- SnGe3SeTe3 (R3m): PBE0-1/3 computed E_g (direct) 1.288 eV
- ZrSe2 (P21/m): HISS computed electronic band gap 1.64 eV; vs experimental value: ZrSe2 (phase not stated): band gap = 1.2 eV (single crystal, 298 K, indirect, E perpendicular to c, optical transmission)
- Hf4AuGa (I422): AM05 atomic volume 19.5 Å^3/atom
- Pd4Te3Se5 (P3m1): mBEEF DOS near E_F (about ±0.4 eV) 0.393 states/eV per atom
- Na2LaBiTeS3 (Pm), uniaxial strain ∥ [001]: +0.5%: LDA atomic volume 25.5 Å^3/atom
- CaZnSn (P4/nmm): HSEsol DOS near E_F (about ±0.2 eV) 0.142 states/eV per atom
- Sc2SeTe (R-3m): MACE-MPA-0 (machine-learned potential) atomic volume 23.1 Å^3/atom
- Ba4PBr5 (Immm): HSE06 computed electronic band gap 2.31 eV
- Ag2Li2SrP2 (R-3m), on the lattice of Na2Li2SrP2: revPBE0 computed electronic band gap 1.33 eV
- Pb6HfO8 (Fm-3m): PBEsol formation energy per atom -1.45 eV per atom
- iodine monofluoride (P2_1/c): rVV10 computed electronic band gap 1.20 eV
- 1T-vanadium diselenide, applied [1-100]–[11-20] shear of +3%: rVV10 net spin moment 0.26 Bohr magnetons per atom